Computed values

Calculations on tetragonal Hf<sub>2</sub>MoHg [#123] with DFT (r2SCAN) yield a density of 13.83 g/cm³, an energy above competing phases of -29 meV/atom, a cohesive energy of 4.89 eV/atom and a states at Fermi level of 0.60 per eV per atom.

With hybrid DFT (HSE06), we obtain for trigonal ZnMnTeO<sub>6</sub> [#163] a calculated band gap of 3.85 eV.

Calculations on Na3SnSb3 [P21/c] with r²SCAN+rVV10 yield a density of 3.90 g/cm³, an energy above competing phases of 74 meV/atom and a cohesive energy of 2.49 eV/atom.

With DFT (r2SCAN), we obtain for orthorhombic Fe<sub>2</sub>Pt<sub>3</sub>Al (151) [#65] a surface energy of 1.93 J/m2.

With hybrid DFT (HSE06), we obtain for monoclinic Cs<sub>3</sub>Te<sub>2</sub>S [#12] a calculated band gap of 1.73 eV.

Calculations on SmHfF7 [P21] with DFT (r2SCAN) yield a bulk modulus of 53 GPa.

Calculations on RbAu2Sb2 [C2/m] with r²SCAN+rVV10 yield a bulk modulus of 56 GPa.

With DFT (r2SCAN), we obtain for the (110) surface of AgGe32Si31 [P-43m] a surface energy of 1.34 J/m2.